Calculated properties

Within PBEsol ΔSCF on r²SCAN+rVV10 geometries, an N atom (in C4H12N2Sn; bonded to 2 C and Sn) of the adsorbed product of the step O-H* + O-Sn(NMe2)3* → (O)2Sn(NMe2)2* + HNMe2 (earlier: Sn(NMe2)4 binds at O-H and loses NMe2 as HNMe2) on hydroxylated monoclinic HfO2(-111), with 2.3 terminal OH and 2.3 bridging OH per nm² (coverage 0.76 per nm²) (remark: not checked against measurements; the product may have lower forms) is found to have a ΔBE(N 1s) relative to N bound to 2 C and Sn in TDMASn vapor of 0.12 eV. An N atom (bonded to 2 C and Ti, and to Ga of the surface; one of 2 alike) of intact adsorbed Ti(NMe2)4 on GaAs(110) (clean surface) (coverage 0.74 per nm²) was studied in r²SCAN ΔSCF on r²SCAN+rVV10 geometries (remark: not checked against measurements), where its N 1s binding energy shift relative to N bonded to 2 C and Ti in gas-phase TDMAT equals 0.80 eV, its initial-state part of the N 1s shift (relative to N bonded to 2 C and Ti in gaseous Ti(NMe2)4) equals 2.44 eV and its final-state (screening) part of the N 1s shift (relative to N bonded to 2 C and Ti in gaseous Ti(NMe2)4) equals -1.64 eV. An N atom (bonded to 2 H and C, and to Si of the surface) of intact adsorbed tBuNH2 on bare NiSi(010), in the setting Pnma, whose b is the shortest axis (coverage 0.89 per nm²) was studied in PBEsol ΔSCF on r²SCAN+rVV10 geometries (remark: not checked against measurements; the thin slab distorts; the surface is metastable, as it has a lower form), where its core-level N 1s binding-energy shift (relative to N bonded to 2 H and C in gaseous tBuNH2, after adding the adsorbate-free surface's work function) equals 0.72 eV. An N atom (in H3N2; bonded to H and N, and to Ti of the surface) of the adsorbed product of the step N2H4 → NHNH2* + H* (N2H4 dissociates at a bond to H) on TiN(100) (clean surface) (coverage 0.86 per nm²) was studied in PBEsol ΔSCF on r²SCAN+rVV10 geometries (remark: not checked against measurements; the program warned about the relaxation's electronic state; the product may have lower forms), where its E_B(N 1s) + Φ(adsorbate-free surface) − E_B(N 1s, N bonded to 2 H and N in N2H4 gas) equals -4.84 eV. An N atom (in CH6AlN2; bonded to H, N and Al; accepting an H bond from O) of the adsorbed product of the step O-AlMe2* + N2H4 → O-AlMe(NHNH2)* + CH4 (earlier: AlMe3 monomer binds at O-H and loses Me as CH4) on (101) surface of α-cristobalite SiO2 with a single-silanol density of 4.9 nm⁻² (coverage 0.61 per nm²) was studied in PBEsol ΔSCF on r²SCAN+rVV10 geometries (remark: not checked against measurements; the product may have lower forms), where its N 1s XPS chemical shift referenced to the N atom bonded to N and 2 H in the free N2H4 molecule equals -0.88 eV. Within RPBE ΔSCF on r²SCAN+rVV10 geometries, an N atom (bonded to 2 C and Hf, and to Ta of the surface; one of 3 alike) of intact adsorbed HfCp(NMe2)3 on clean cubic TaN(100) in a distorted geometry (coverage 0.65 per nm²) (remark: not checked against measurements; the thin slab distorts; the surface is metastable, as it has a lower form; the slab is probably too thin, so it may be 0.4 eV off; a bond of the surface opens) is found to have a core-level N 1s binding-energy shift (relative to N bonded to 2 C and Hf in gaseous HfCp(NMe2)3, a mean over 3 such atoms, after adding the adsorbate-free surface's work function) of -0.66 eV. Ca on Al's site next to interstitial H in wurtzite AlN (space group P63mc) (charge 0, atom: N with 3 Al at 1.83 to 1.84 Å and 1 Ca at 2.19 Å, 2.2 Å from the defect) was studied in HSE06 ΔSCF on r²SCAN geometries (remark: such values missed their lab check), where its N 1s core-electron binding energy shift (ΔCEBE) relative to the pristine lattice equals -1.01 eV. Within RPBE ΔSCF on r²SCAN+rVV10 geometries, an N atom (bonded to N, and to Co of the surface) of intact adsorbed N2 on clean Co(0001) surface (coverage 1.19 per nm²) (remark: not checked against measurements) is found to have a N 1s XPS BE shift (ref. N bonded to N in N2 gas, adsorbate-free surface WF added) of -4.84 eV.